Simulation summary

crystal  space group  theory  real permittivity ε′ at 633 nm  Im(ε) at 633 nm
Mn1 Pt1 Zn2  I4/mmm, No. 139  r²SCAN  5.3  27
ZrNbW6  P4/mmm  r²SCAN  -3.9  22
Ga16 Hf6 Ru7  Fm-3m, No. 225  r²SCAN  -3.6  16
InSn2S3  Immm  r²SCAN  12  17